Computed values

* ordered Mg0.5Hg0.5O (P6_3/mmc): DFT-PBEsol volume 13.3 Å³ per atom
* YPd2B2C (I4/mmm): DFT-r2SCAN volume 12.7 Å³ per atom